At the SevenNet-l3i5+D3(BJ) (machine-learned potential) level, PtHgF6 [R-3] (remark: without LO-TO splitting) shows a highest optical phonon frequency at Γ of 579 1/cm.
At the r²SCAN level, rock-salt tantalum carbide (remark: doubtful; without LO-TO splitting) shows a highest optical phonon frequency at Γ of 534 1/cm.
At the MACE-MPA-0 (machine-learned potential) level, VTaCu$_{6}$Te$_{8}$ [P$\bar{4}$m2] (remark: without LO-TO splitting) shows a highest optical phonon frequency at Γ of 271 1/cm.
At the PET-OMAD-S (machine-learned potential) level, Hg$_{2}$Au$_{2}$Ba$_{3}$Sb$_{4}$ [P$\bar{3}$m1] (remark: without LO-TO splitting) shows a highest optical phonon frequency at Γ of 132 1/cm.